formula & space group & functional & energy of mixing from TiO2 and SnO2 in the Pbcn structure [meV/atom] \\
\hline
monoclinic Ti3SnO8 & No. 3 & rigid-ion Morse (force field) & 1.451 \\